r²SCAN+rVV10 gives H2S adsorbed on GaAs(100)-(2×2), ending in As dimers with one H each (coverage 0.78 per nm², intact) a shortest non-bonded adsorbate S to surface As distance of 3.54 Å and a largest change in S-H bond length on adsorption of 0.006 Å.